Task: estimate the RPBE//rev-vdW-DF2 result for the reaction CF3C(O)2CHC(CF3)O* → CHC(CF3)O* + CF3C(O)O* on Ir(111) (remark: not checked against measurements).
Answer: ΔE of reaction with adsorbates at infinite separation -1.38 eV

Task: estimate the harmonic transition-state theory on r²SCAN+rVV10//rev-vdW-DF2 result for the reaction Al(CH3CH(CH2)CH3)3Cl* + RuCl3* → Al(CH3CH(CH2)CH3)2Cl* + Ru(CH3CH(CH2)CH3)Cl3* on Al-terminated RuAl(100) (remark: the same calculation in rev-vdW-DF2 missed its lab check on barriers; the barrier may be far too high, as the path may not begin at the reactant's lowest pose; only an estimate, as no saddle converged).
Answer: log10 kb (s⁻¹ per site, unit coverages) at 300 °C -3.6

Task: estimate the LDA result for a rutile (100) TiO2/GeO2 SL (fully relaxed P2/m cell, 7/1 cation-plane repeat, ideal rutile coordinate system) (remark: the same calculation in PBEsol on the r2SCAN+rVV10 structure missed its lab check).
Answer: a-axis high-frequency permittivity ε∞ 6.85, high-frequency dielectric constant along b 6.92 and optical dielectric constant along the c axis 8.35

Task: estimate the r2SCAN result for a Zn atom (bonded to 4 O; 3.51 Å from the defect) at an O vacancy (charge +2; the missing O was bonded to 3 In and 1 Zn; nearest metals In at 2.2 Å, In at 2.4 Å, In at 2.8 Å, In at 3.3 Å and Zn at 3.5 Å) in a-InGaZnO4 (low density, 5.53 g/cc) (remark: such values missed their lab check; a learned potential made the glass; includes a lasting rearrangement of the glass).
Answer: C_Q (e²qQ/h) of ⁶⁷Zn 29.5 MHz and asymmetry ηQ of the quadrupole coupling tensor 0.65

Task: estimate the HSE06 result for H in an interstitial position neighboring a native C interstitial in 4H-silicon carbide (global-minimum configuration found for each charge state) (remark: not checked against measurements).
Answer: formation energy change ΔE_form at the VBM for defect charge -1 and a -1.5% hydrostatic change in cell volume 296 meV, formation energy change ΔE_form at the VBM for defect charge -1 and a +1.5% hydrostatic change in cell volume -289 meV, formation enthalpy change of the defect in charge state -1 with -2% equibiaxial strain in the (001) plane, Fermi energy at the valence-band edge 891 meV, formation enthalpy change of the defect in charge state -1 with +2% equibiaxial strain in the (001) plane, Fermi energy at the valence-band edge -995 meV, strain-induced shift in formation energy for the lowest-energy defect orientation, uniaxial stress along [100], -1% strain, q = -1, EF = E_VBM 66 meV and strain-induced shift in formation energy for the lowest-energy defect orientation, uniaxial stress along [100], +1% strain, q = -1, EF = E_VBM -254 meV

Task: estimate the ωB97X-D3(BJ) result for an intermediate of the gas-phase reaction MoO2Br2 + Si(NH2)3 → MoO2Br + SiBr(NH2)3 (doublet, with both the old and the new bonds; second reactant: a molecular model of a K centre, which is a threefold Si with an unpaired electron; surface modeled: silicon nitride).
Answer: scissile Mo–Br bond distance 2.56 angstrom, Mo-Br Mayer bond order (bond broken by the reaction) 0.59, silicon–bromine distance for the bond that the reaction forms 2.39 angstrom and Si–Br Mayer BO (bond made in the reaction) 0.71

Q: What does r²SCAN+rVV10 give for one Kr atom in borophosphosilicate glass with three B and two P to 14 Si (modelled as Si28B6P4O75) (at one cell's lowest site, centred 3.02 Å from the nearest atom of the undisturbed glass, closest contact Kr to O 3.15 Å, at rest) (remark: the glass is a bond-switching model)?
A: The Bader effective charge of krypton is 0.02 e, the maximum host-atom displacement is 0.14 angstrom and the strain energy stored in the glass is 0.02 eV.

Task: estimate the r²SCAN+rVV10 result for wurtzite-structure GaN with 2.08% of its cation sites occupied by B (relaxed lattice parameters and positions (zero stress), one Ga47BN48 SQS, no configurational averaging).
Answer: density ρ 6.132 g/cm3, effective polar phonon frequency perpendicular to the c axis 559 cm⁻¹ and effective polar-mode frequency along the c-axis 538 cm⁻¹

Task: estimate the HSE06 result for near-interface oxygen vacancy in a-HfO2/a-InGa3Zn2O8 (layer: amorphous InGa3Zn2O8, distance from interface 1: 6.3 Å, bonded atoms: 2 Ga + 1 In, Fermi level: VBM of a-InGa3Zn2O8, reference: O2 molecules) (remark: one site in one model; a nearby site is lower; a lower state of another sort isn't counted; a lower structure may be missing; not checked against measurements).
Answer: defect formation energy E_f for q = +2 -0.48 eV

Q: What does ωB97M-V//ωB97X-D3(BJ) give for the gas-phase dissociation Si(OH)(OEt)⁺ → Si(OEt)⁺ + OH (remark: not checked against measurements)?
A: The dissociation energy at 0 K is 2.59 eV.

Task: estimate the ωB97M-V//r²SCAN+rVV10 result for the reaction Al* + 3 F* + 2 SiH4(g) → Al vacancy + AlH2F(g) + 2 SiH3F(g) at a top Al atom (originally bonded to 5 F) on α-AlF3(01-12) at its fivefold-coordinated site (surface unit cell of 1.92 nm²) (remark: r2SCAN+rVV10 missed its lab check on which materials etch).
Answer: overall ΔE per removed atom 6.52 eV

Task: estimate the DD-PBE0 result for O interstitial in an amorphous In-Ga mixed oxide (In:Ga = 1:5 by moles of metal) (site relaxing to a peroxide at q = 0, first O: d(O–Ga) = 1.97, 2.01 Å, second O: d(O–Ga) = 1.95 Å, d(O–In) = 2.23 Å) (remark: a learned potential made the glass; not checked against measurements, and a related check on crystals missed; a single hole may be bound too weakly; one site in one model).
Answer: charge-state transition level (0/1-) under the CBM 1.04 eV, charge-state transition level (1-/2-) under the CBM 2.09 eV, acceptor ionization energy (0/1-) 3.34 eV and charge-state transition level (1-/2-) referenced to the VBM 2.29 eV

Task: estimate the harmonic transition-state theory on r²SCAN+rVV10//rev-vdW-DF2 result for the reaction Co(cyclo[CCHCHCHCH])* → Co* + cyclo[CCHCHCHCH]* on Co/Si-terminated CoSi(100) precovered with 15.4 Si per nm² (1.17 nm² surface supercell) (remark: the same calculation in rev-vdW-DF2 missed its lab check on clean surfaces' barriers; the surface itself rearranges; the layer rearranges into a higher form than its reference, and a lower one may exist; the barrier may be too high, as the path starts above the reactants' lowest state; the saddle has no imaginary mode on a rigid slab; the slab's lower magnetic state isn't used).
Answer: log10 kb (s⁻¹ per site, unit coverages) at 300 °C -8.4

Task: estimate the r2SCAN result for the (30-32) twin–matrix interface in WC-type WC (remark: not checked against measurements).
Answer: work of separation from the relaxed surface energies of the pristine crystal 4.40 J/m² and single-crystal cleavage work parallel to the boundary planes 7.96 J/m²

Q: What does HSE06 at r²SCAN's lattice give for a substitutional C impurity at the As site in CuAu-I ordered In0.5Ga0.5As (In and Ga in alternate (001) planes (the real alloy is mostly random), charge -1, C2v symmetry)?
A: The average C–Ga bond length (2 bonds of the defect C, 64-site supercell, single k-point) is 2.045 angstrom.

Q: What does transition-state theory on r²SCAN-D4//PBE0-D3(BJ) with Lindemann falloff give for the gas-phase reaction HMe-amd → CH3NCCH2 + CH3NH2 (HMe-amd: N,N'-dimethylacetamidine) (remark: the same calculation in ωB97M-V missed its lab check on main-group rates)?
A: The common logarithm of the gas-phase rate coefficient in s⁻¹ at 300 °C, N2 pressure 100 Pa is -14.6.